Computed values

SrCaPd (space group Pnma, orthorhombic) was studied in r2SCAN meta-GGA, where its Fermi-level DOS projected onto Sr 4d orbitals (per eV per Sr atom) equals 0.72, its Fermi-level DOS projected onto Ca 3d orbitals (per eV per Ca atom) equals 0.36 and its Fermi-level DOS projected onto Pd 4d orbitals (per eV per Pd atom) equals 0.091.

Within r2SCAN meta-GGA, PtAu2Zn8 (space group C2/m, monoclinic) is found to have a Fermi-level DOS projected onto Pt 5d orbitals (per eV per Pt atom) of 0.15, a Fermi-level DOS projected onto Au 5d orbitals (per eV per Au atom) of 0.053 and a Fermi-level DOS projected onto Zn 3d orbitals (per eV per Zn atom) of 0.006.

TiRhPdSn (space group I-4m2, tetragonal) was studied in r2SCAN meta-GGA, where its μ_0M_s equals 0.16 T and its degree of spin polarisation at the Fermi energy equals 37 %.

Within r2SCAN meta-GGA, Y2Pt4Ga5 (space group Fmmm, orthorhombic) is found to have a worst-axis ρ0λ of 31.9 ×10⁻¹⁶ Ω m².

Zn2Mn3O8 (space group P63mc, hexagonal) was studied in r²SCAN+U, where its conduction-band effective mass equals 1.20 m_e.

Within r2SCAN meta-GGA, Sr2PdAu3Ge4 (space group P-4m2, tetragonal) is found to have a Pd 4d electron count per atom (filled states) of 9.3, a mean energy of the filled palladium 4d states measured from the Fermi level of -3.17 eV, an Au 5d electron count per atom (filled states) of 9.6, a mean energy of the filled gold 5d states measured from the Fermi level of -5.27 eV, a Ge 4s electron count per atom (filled states) of 1.6 and a mean energy of the filled germanium 4s states measured from the Fermi level of -8.55 eV.

Within r²SCAN+U, SnVO4 (space group Cmmm, orthorhombic) is found to have an average vanadium spin moment with its induced spin polarisation included of 1 μ_B.

Within r2SCAN meta-GGA, La2Rh4AlSi3 (space group P-4m2, tetragonal) is found to have a reflectivity at 450 nm of 45 %, a reflectivity at 550 nm of 45 %, a reflectivity at 633 nm of 52 % and a reflectivity at 650 nm of 53 %.